Simulation summary

Crystal & Symmetry & Case & experiment & Method & Remark & Result \\
\hline
In$_2$TeS & - & atomically thin sheet & - & HSE & doubtful & conduction band minimum below the vacuum level 3.87 eV \\
wurtzite cadmium sulfide & - & - & band gap 2.42 eV (hexagonal) & PBE0@PBE & - & calculated energy gap 2.83 eV \\
indium gallium oxide (InGaO$_2$) & #160 & atomically thin sheet, N = 4 layers & - & DFT-LDA & doubtful & WF 5.50 eV \\
Al6P3Sb2As & C2 & - & - & GGA-PBEsol & - & calculated energy gap 0.72 eV \\
InGaNAs & #156 & neutral gallium vacancy defect, 36-atom cell, chemical potentials of the pure elements & - & PET-OMat-S (machine-learned potential) & - & defect formation energy 2.87 eV \\
TaNbAl6 & P4/mmm & Zr substituting for Nb, 1 in 4 & - & PET-OMat-S (machine-learned potential) & - & substitution energy -0.09 eV \\
Ge$_3$C & #156 & neutral germanium vacancy defect (next to 1 C), 36-atom host supercell & - & GFN1-xTB (tight binding) & - & mean density of states in a window of roughly ±0.4 eV centred on E$_F$ 0.125 states/eV per atom \\
orthorhombic nickel germanide & - & (010) surface plane, slab thickness = 7.0 Å & - & PET-MAD-S 1.6 (machine-learned potential) & - & surface energy 1.58 J/m² \\
epsilon-dititanium nitride & #136 & (001) surface plane, slab thickness = 6.0 Å & - & GGA-PBE & - & WF 2.87 eV \\
Fe-Co-Ni compound Fe$_2$CoNi & #123 & (110) surface plane, slab thickness = 4.0 Å & - & DFT-LDA & - & WF 5.18 eV \\
indium gallium phosphide (In$_3$GaP$_4$) & #1 & neutral phosphorus vacancy defect (site 2 of 4), 32-atom cell, chemical potentials of the pure elements & - & GGA-PBEsol & - & defect formation energy 2.39 eV \\
MgZnGe$_2$O$_6$ & #146 & aluminum replacing germanium (site 1 of 2), 1 out of 8 & - & PBE+D3(BJ) & - & total magnetic moment per cell 1 Bohr magnetons; largest single-site spin moment (m$_{max}$) 0.084 Bohr magnetons \\
indium gallium sulfide (In$_2$GaS$_4$) & #156 & - & - & DFT-LDA & - & V/N 23.1 A^3/atom \\
cadmium oxide & #225 & (001) surface plane, slab thickness = 11.8 Å & - & AM05 & doubtful & mean density of states in a window of roughly ±0.2 eV centred on E$_F$ 0.054 states/eV per atom \\
Hf2CH & R-3m & (11-20) surface, 4.9 Å film & - & SevenNet-l3i5 (machine-learned potential) & - & surface energy 1.75 J/m² \\
Zr$_6$CN$_3$ & #146 & sulfur replacing nitrogen (site 1 of 3), 1 out of 9 & - & GGA-PBE & - & substitution energy 0.87 eV \\